Calculated properties

| Crystal | Symmetry | System | Theory | Remark | Result |
|---|---|---|---|---|---|
| AlFeMnV | F-43m | - | vdW-DF2 | doubtful | density of states within about 0.2 eV of the Fermi level 0.705 states/eV per atom; mean Fermi velocity 2.085 10⁵ m/s; spin polarisation near the Fermi level -90.99 %; largest spin moment on one atom 0.901 μB |
| AlAu2Hf3 | Fd-3m | Cd substitutional on Au, 1 in 8 | vdW-DF-cx | doubtful: it includes the strain energy of another functional's geometry | substitution energy 1.31 eV |
| C6Hf5Ti | P4/mmm | neutral Hf vacancy (site 3 of 3), 48-atom cell, from the pure elements | PBEsol | - | formation energy 9.54 eV |
| F6Ni2Sr | P-31m | (11-20) face, 7.8 Å film | HSE06 | - | theoretical band gap 5.43 eV |
| Br6Cs2Po | Fm-3m | neutral Br vacancy, 36-atom cell | HISS | doubtful | theoretical widest gap near the Fermi level 1.740 eV |
| Nb8Cu3NiAl12 | R-3m | - | HSE06 | doubtful: it includes the strain energy of another functional's geometry | energy of mixing from Nb2CuAl3 and Nb2NiAl3 in the R-3m structure 0.141 meV/atom |
| Al2CoTi | - | thin (11-20)-oriented layer, about 8 Å thick (on the ordered crystal's own axes) | PBEsol | - | density of states within about 0.2 eV of the Fermi level 1.021 states/eV per atom; spin polarisation near the Fermi level -14.87 %; largest spin moment on one atom 1.042 μB |
| YbHg3 | P63/mmc | - | PBEsol | doubtful: two programs disagree under PBEsol | density of states within about 0.2 eV of the Fermi level 0.409 states/eV per atom |
| GaGeMn | P4/nmm | Sb substitutional on Ge, 1 in 8 | PBEsol | - | substitution energy 0.72 eV |
| PtSSe | P-3m1 | neutral Pt vacancy, 24-atom cell | r²SCAN+D3(BJ) | - | mean outward shift of the defect site's first shell of neighbours -0.032 Å; largest shift of a host atom 0.664 Å |
| CSc3Zn | Cmcm | - | PET-MAD-S 1.6 (machine-learned potential) | - | bulk modulus 77 GPa |
| GaAl3Sb4 | Cm | - | PBEsol | - | volume 29.1 Å³/atom |
| Hf3NiGe2 | Pnma | (100) surface, 5.3 Å film | r2SCAN | - | mean distance to the nearest neighbour 2.529 Å; distance between the film's outermost nuclei 5.334 Å; shortest distance between two atoms 2.387 Å |
| Au6Mg2Pd | C2/m | - | HSE06 | - | density of states within about 0.4 eV of the Fermi level 0.242 states/eV per atom |
| CaGeZn | P63/mmc | (11-20) face, 8.5 Å film | r²SCAN+SOC | doubtful: it includes the strain energy of another functional's geometry | surface energy 1.12 J/m2 |
| AuKSe | Cmcm | (100) face, 9.7 Å film | LDA | - | electron affinity 3.06 eV |
| Mg3PdAl | Pmmn | - | LAK | doubtful: it includes the strain energy of another functional's geometry | formation energy -0.27 eV/atom |
| NaY2AgSe4 | P2/m | neutral Y vacancy (site 1 of 2), 32-atom cell | r²SCAN+rVV10 | doubtful: the moment doesn't fit the electron count, so bands are partly filled on this k-mesh | net spin moment of the cell 0.813 μB; largest spin moment on one atom 0.140 μB |
| AsAuSn | C2 | (100) face, 13.3 Å film | optB88-vdW | - | work function 5.02 eV |
| trirutile NiO6Ta2 | - | Ga substitutional on Ni, 1 in 4 | HISS | - | theoretical widest gap near the Fermi level 4.252 eV; theoretical gap between filled and empty levels 0.000 eV; net spin moment of the cell 5 μB; largest spin moment on one atom 1.770 μB |
| As2SrZn2 | - | thin (100)-oriented layer, about 8 Å thick (on the ordered crystal's own axes), with Bi for the outermost As | LDA | - | work function 3.51 eV |
| Ba2F2GeTe2 | P-4m2 | S substitutional on Te, 1 in 8 | HSE06 | doubtful: it includes the strain energy of another functional's geometry | substitution energy -0.14 eV |
| BiO2Zr2 | I4/mmm | - | r2SCAN | - | lattice constant a 3.762 Å; lattice constant c 11.51 Å; density 8.633 g/cm³; mean distance to the nearest neighbour 2.390 Å; mean distance from Bi to its 22 nearest neighbours 3.456 Å |
| Ag4Sc5Zn | P4/mmm | (101) face, 6.6 Å film | SOGGA | doubtful | density of states within about 0.2 eV of the Fermi level 1.049 states/eV per atom |